Calculated properties

Crystal	Space group	System	Functional	Remark	Result
RhHfGe	Pnma	-	HISS	-	volume 16.1 A^3/atom
ZrAu3NaTe4	Imm2	-	WC	doubtful: it includes the strain energy of another functional's geometry	ΔE relative to the P-43m configuration 59.61 meV per atom
ZrSrF6	R-3	-	HSE	-	theoretical direct band gap 9.384 eV
Pt2CoMo	P4/mmm	-	EAM (force field)	-	volume 14.2 A^3/atom
MnMoO4	C2/c	-	rVV10	not the ground state; doubtful	hole conductivity effective mass (directional harmonic mean) 1.503 mₑ
Zn5MgSe2Te4	P3m1	-	HSE	-	volume 27.7 A^3/atom
MoNb2Ge2	P4/mbm	-	GGA-PBEsol	-	c33 274.1 GPa; c44 135.0 GPa; ν_VRH 0.279; polycrystalline longitudinal elastic wave velocity vl 6.190 km/s; transverse acoustic velocity vT in polycrystalline form 3.425 km/s; θD^el 451.6 K
CdLaPTe	R-3m	-	vdW-DF	-	hole conductivity effective mass (directional harmonic mean) 0.931 mₑ
Pb2Zn2SeTe3	P-4m2	-	HSE	-	energy at which optical absorption first reaches 10 per micrometre 1.859 eV; reflectance R at λ = 589 nm 29.54 %; RI at 589 nm 3.301; imaginary part of the refractive index at 589 nm 0.490; RI at 193 nm 1.501; imaginary part of the refractive index at 193 nm 1.952
C2H5N3O3	Cc	at 4 GPa	r2SCAN+D3(BJ)	doubtful	hole conductivity effective mass (directional harmonic mean) 2.779 mₑ
GaPt2Mn	Fm-3m	-	OFR2	-	formation energy from the elements -0.51 eV/atom
NbCu3Al	Cmcm	-1.5% uniaxial strain along [001]	HSE12	-	density of electronic states g(E) within roughly 0.2 eV on either side of the Fermi level 0.335 states/eV per atom
Cs4Ca4AsPSb2	Aem2	at 3 GPa	GGA-PBEsol	-	volume 34.2 A^3/atom
ordered Hf0.5Ti0.5Se2	C2	-	HSEsol	doubtful: the cells may differ in a second way, such as a distortion that only some of them made, so their differences needn't come from the stated change	theoretical bandgap energy 0.53 eV
Ag2CuSiS2Se2	C2	-	r²SCAN	-	density of electronic states g(E) within roughly 0.2 eV on either side of the Fermi level 0.675 states/eV per atom
Y3CaLi2S6	C2/m	-	PET-OMat-S (machine-learned potential)	-	volume 21.0 A^3/atom